Calculated properties

| Crystal | Space group | Case | Functional | Result |
|---|---|---|---|---|
| Mn5B3 | Fmmm | carbon atom occupying a boron lattice site (10-fold site), 1 in 12 | r2SCAN meta-GGA | electronic DOS in a window of about ±0.4 eV centered on the Fermi energy 0.471 states/eV per atom; spin polarization near the Fermi level 47.00 %; total magnetic moment per cell 33.05 Bohr magnetons; maximum site-projected spin moment 2.053 Bohr magnetons |
| HfZrNb2Si2 | I4mm | Bi substituting for Si (next to 4 Hf, 4 Nb and 1 Zr), 1 in 10 | vdW-DF-cx | electronic DOS in a window of about ±0.4 eV centered on the Fermi energy 0.478 states/eV per atom |
| Sr2Pd3ZnSi4 | C222 | gallium atom occupying a silicon lattice site (site 3 of 3), 1 in 12 | HISS | electronic DOS in a window of about ±0.4 eV centered on the Fermi energy 0.316 states/eV per atom |
| Ba2IrO6 | P63mc | - | DFT (PBEsol) | electronic DOS in a window of about ±0.4 eV centered on the Fermi energy 0.580 states/eV per atom |
| TaWS4 | P-6m2 | neutral sulfur vacancy (next to 3 W), 24-atom cell | r2SCAN+D3(BJ) | electronic DOS in a window of about ±0.4 eV centered on the Fermi energy 0.390 states/eV per atom |
| Nb6PtAg | Pm-3 | nickel atom occupying a platinum lattice site, 1 in 4 | DFT (PBEsol) | electronic DOS in a window of about ±0.4 eV centered on the Fermi energy 1.055 states/eV per atom |
| Hf2Nb4CN5 | P3m1 | neutral Nb vacancy (site 1 of 4), 48-atom cell | r2SCAN+SOC | electronic DOS in a window of about ±0.4 eV centered on the Fermi energy 0.274 states/eV per atom |
| 1T-ZrTe2 | P-3m1 | - | rVV10 | electronic DOS in a window of about ±0.4 eV centered on the Fermi energy 0.328 states/eV per atom |